Calculated properties

Calculations on AlH(dmap) adsorbed on Al/Ni-terminated NiAl(110) (dmap: 1-dimethylamino-2-propoxide) with rev-vdW-DF2 yield a shortest adsorbate-to-substrate Al–Ni bond distance of 2.35 Å, a minimum Al-Al bond length between adsorbate and surface of 2.86 Å, a shortest adsorbate-to-substrate O–Al bond distance of 1.93 Å, a maximum C-C bond length within the adsorbate of 1.53 Å, an intra-adsorbate Al–O bond length of 1.86 Å and an intra-adsorbate C–O bond length of 1.44 Å.